Computed values

CuPd2Sc [I4/mmm]
functional: MACE-MPA-0 (machine-learned potential)
Voigt–Reuss–Hill shear modulus: 49.85 GPa
modulus of elasticity (Hill average): 132.5 GPa
C11: 176.1 GPa
C12: 108.7 GPa
C13: 107.5 GPa
C33: 163.0 GPa

AgSr4 [Fmmm]
functional: PET-OMat-S (machine-learned potential)
Voigt–Reuss–Hill shear modulus: 8.04 GPa
modulus of elasticity (Hill average): 20.46 GPa
Voigt-Reuss-Hill Poisson ratio ν_VRH: 0.273
polycrystalline P-wave velocity: 2.741 km s⁻¹
vt (polycrystal): 1.532 km s⁻¹
Debye temperature from elastic constants: 143.3 K

Al2CoPt6 [Fmmm]
functional: PET-OMat-S (machine-learned potential)
Voigt–Reuss–Hill shear modulus: 65.78 GPa
modulus of elasticity (Hill average): 177.8 GPa
Γ-point frequency of the computational cell's topmost phonon branch: 322.2 cm^-1
Voigt-Reuss-Hill Poisson ratio ν_VRH: 0.351
polycrystalline P-wave velocity: 4.208 km s⁻¹
vt (polycrystal): 2.014 km s⁻¹

PdCu2Au2 [C2/m]
functional: PET-OMAD-S (machine-learned potential)
Voigt–Reuss–Hill shear modulus: 38.30 GPa
modulus of elasticity (Hill average): 106.8 GPa
Γ-point frequency of the computational cell's topmost phonon branch: 190.1 cm^-1
ΔH_mix relative to PdCu4 (I4/m) and PdAu4 (I4/m): -12.69 meV atom⁻¹
Voigt-Reuss-Hill Poisson ratio ν_VRH: 0.394
polycrystalline P-wave velocity: 3.873 km s⁻¹

CdAlMo8Ge2C4 [Imm2]
functional: PET-MAD-S 1.6 (machine-learned potential)
Voigt–Reuss–Hill shear modulus: 93.18 GPa
modulus of elasticity (Hill average): 234.2 GPa
Γ-point frequency of the computational cell's topmost phonon branch: 658.8 cm^-1
ΔH_mix relative to Mo4AlGeC2 (P-6m2) and Mo4CdGeC2 (P-6m2): 10.57 meV atom⁻¹
Voigt-Reuss-Hill Poisson ratio ν_VRH: 0.257
polycrystalline P-wave velocity: 5.835 km s⁻¹

Cd2Zn3S3Se2 [Imm2]
functional: Stillinger-Weber (force field)
Voigt–Reuss–Hill shear modulus: 32.62 GPa
modulus of elasticity (Hill average): 84.54 GPa
Voigt-Reuss-Hill Poisson ratio ν_VRH: 0.296
polycrystalline P-wave velocity: 4.794 km s⁻¹
vt (polycrystal): 2.582 km s⁻¹
Debye temperature from elastic constants: 302.1 K

AlCd2CuS4 [I-4]
functional: PET-MAD-S 1.6 (machine-learned potential)
Voigt–Reuss–Hill shear modulus: 23.65 GPa
modulus of elasticity (Hill average): 63.76 GPa
C11: 89.69 GPa
C12: 61.41 GPa
C13: 60.79 GPa
C33: 83.68 GPa

SnGe5Se12 [C2]
functional: PET-OMat-S+D3(BJ) (machine-learned potential)
Voigt–Reuss–Hill shear modulus: 10.40 GPa
modulus of elasticity (Hill average): 26.22 GPa
Γ-point frequency of the computational cell's topmost phonon branch: 311.6 cm^-1
ΔH_mix relative to GeSe2 (Fdd2) and SnSe2 (Fdd2): -3.403 meV atom⁻¹
Voigt-Reuss-Hill Poisson ratio ν_VRH: 0.261
polycrystalline P-wave velocity: 2.681 km s⁻¹

Co6PdMn [P-6m2]
functional: PET-OMat-S (machine-learned potential)
Voigt–Reuss–Hill shear modulus: 69.50 GPa
modulus of elasticity (Hill average): 179.3 GPa
C11: 246.8 GPa
C12: 116.3 GPa
C13: 73.60 GPa
C33: 261.9 GPa

Nb3Se [Pm-3n]
functional: PET-OMAD-S (machine-learned potential)
Voigt–Reuss–Hill shear modulus: 80.80 GPa
modulus of elasticity (Hill average): 207.4 GPa
C11: 279.8 GPa
C12: 99.87 GPa
C44: 75.21 GPa
Γ-point frequency of the computational cell's topmost phonon branch: 260.1 cm^-1

TaMoNiAl [F-43m]
functional: HSE06
Voigt–Reuss–Hill shear modulus: 95.41 GPa
modulus of elasticity (Hill average): 247.1 GPa
C11: 335.8 GPa
C12: 133.1 GPa
C44: 91.63 GPa
Voigt-Reuss-Hill Poisson ratio ν_VRH: 0.295

InAlFe4Ti6 [I4/mmm]
functional: SevenNet-0 (machine-learned potential)
Voigt–Reuss–Hill shear modulus: 23.10 GPa
modulus of elasticity (Hill average): 64.97 GPa
Γ-point frequency of the computational cell's topmost phonon branch: 274.4 cm^-1
ΔH_mix relative to Ti3Fe2Al (P4/mmm) and Ti3Fe2In (P4/mmm): 17.06 meV atom⁻¹
Voigt-Reuss-Hill Poisson ratio ν_VRH: 0.406
polycrystalline P-wave velocity: 4.910 km s⁻¹

MoNbTaP3 [Amm2]
functional: PET-MAD-S 1.6 (machine-learned potential)
Voigt–Reuss–Hill shear modulus: 118.2 GPa
modulus of elasticity (Hill average): 289.4 GPa
Voigt-Reuss-Hill Poisson ratio ν_VRH: 0.224
polycrystalline P-wave velocity: 6.312 km s⁻¹
vt (polycrystal): 3.766 km s⁻¹
Debye temperature from elastic constants: 499.2 K

AlPdCoSc [F-43m]
functional: SevenNet-l3i5 (machine-learned potential)
Voigt–Reuss–Hill shear modulus: 24.56 GPa
modulus of elasticity (Hill average): 69.77 GPa
C11: 162.6 GPa
C12: 137.3 GPa
C44: 38.29 GPa
Voigt-Reuss-Hill Poisson ratio ν_VRH: 0.420

NbHf3N4 [R-3m]
functional: PET-OMat-S (machine-learned potential)
Voigt–Reuss–Hill shear modulus: 131.9 GPa
modulus of elasticity (Hill average): 338.6 GPa
C11: 426.2 GPa
C12: 162.2 GPa
C13: 196.3 GPa
C33: 380.6 GPa

PtCu2Al [C2/m]
functional: PET-OMat-S (machine-learned potential)
Voigt–Reuss–Hill shear modulus: 40.29 GPa
modulus of elasticity (Hill average): 111.3 GPa
Voigt-Reuss-Hill Poisson ratio ν_VRH: 0.381
polycrystalline P-wave velocity: 4.401 km s⁻¹
vt (polycrystal): 1.929 km s⁻¹
Debye temperature from elastic constants: 273.1 K

Zn3Hg3SeS3Te2 [Cm]
functional: Stillinger-Weber (force field)
Voigt–Reuss–Hill shear modulus: 25.70 GPa
modulus of elasticity (Hill average): 68.54 GPa
Γ-point frequency of the computational cell's topmost phonon branch: 415.2 cm^-1
ΔH_mix relative to Hg3Zn3Se4Te2 (Cm) and Hg3Zn3S4Te2 (Cm): 0.232 meV atom⁻¹
Voigt-Reuss-Hill Poisson ratio ν_VRH: 0.334
polycrystalline P-wave velocity: 3.942 km s⁻¹

V3Nb3C4 [Amm2]
functional: PET-MAD-S 1.6 (machine-learned potential)
Voigt–Reuss–Hill shear modulus: 85.43 GPa
modulus of elasticity (Hill average): 232.4 GPa
Γ-point frequency of the computational cell's topmost phonon branch: 627.9 cm^-1
ΔH_mix relative to Nb3C2 (P4/mbm) and V3C2 (P4/mbm): 118.5 meV atom⁻¹
Voigt-Reuss-Hill Poisson ratio ν_VRH: 0.360
polycrystalline P-wave velocity: 7.290 km s⁻¹

Al2K2SeSTe2 [C2]
functional: PBEsol
Voigt–Reuss–Hill shear modulus: 9.55 GPa
modulus of elasticity (Hill average): 25.31 GPa
Γ-point frequency of the computational cell's topmost phonon branch: 416.1 cm^-1
Voigt-Reuss-Hill Poisson ratio ν_VRH: 0.324
polycrystalline P-wave velocity: 3.324 km s⁻¹
vt (polycrystal): 1.694 km s⁻¹

Cu8Au [I4/mmm]
functional: PET-OMAD-S (machine-learned potential)
Voigt–Reuss–Hill shear modulus: 48.72 GPa
modulus of elasticity (Hill average): 132.1 GPa
C11: 235.2 GPa
C12: 89.00 GPa
C13: 134.6 GPa
C33: 185.9 GPa

Ti2Ba3O6 [I4/mmm]
functional: SevenNet-l3i5 (machine-learned potential)
Voigt–Reuss–Hill shear modulus: 49.89 GPa
modulus of elasticity (Hill average): 127.4 GPa
C11: 175.9 GPa
C12: 85.49 GPa
C13: 54.33 GPa
C33: 132.7 GPa

SnGa2Y4Ge3 [Cm]
functional: MACE-MPA-0 (machine-learned potential)
Voigt–Reuss–Hill shear modulus: 33.51 GPa
modulus of elasticity (Hill average): 86.50 GPa
Γ-point frequency of the computational cell's topmost phonon branch: 196.8 cm^-1
ΔH_mix relative to Y2GaGe2 (Immm) and Y2GaSn2 (Immm): 14.65 meV atom⁻¹
Voigt-Reuss-Hill Poisson ratio ν_VRH: 0.291
polycrystalline P-wave velocity: 4.345 km s⁻¹

Mg2Co4AsP3 [Amm2]
functional: MACE-MPA-0 (machine-learned potential)
Voigt–Reuss–Hill shear modulus: 36.79 GPa
modulus of elasticity (Hill average): 100.8 GPa
Γ-point frequency of the computational cell's topmost phonon branch: 426.0 cm^-1
ΔH_mix relative to MgCo2P2 (I4/mmm) and MgCo2As2 (I4/mmm): 9.506 meV atom⁻¹
Voigt-Reuss-Hill Poisson ratio ν_VRH: 0.369
polycrystalline P-wave velocity: 5.615 km s⁻¹

wurtzite indium(III) arsenide
functional: PBEsol
Voigt–Reuss–Hill shear modulus: 25.38 GPa
modulus of elasticity (Hill average): 66.09 GPa
C11: 92.08 GPa
C12: 41.98 GPa
C13: 31.01 GPa
C33: 108.0 GPa
experiment: InAs (F-43m): shear modulus = 28 GPa, Young's modulus = 74 GPa